Simulation summary

Calculations on ordered MgBe₄Se₃.₅S₁.₅ (P4̄m2) with r2SCAN+rVV10 yield a ρ of 3.60 g/cc, a decomposition energy (negative if stable) of 50 meV per atom and a cohesive energy per atom of 4.23 eV/atom.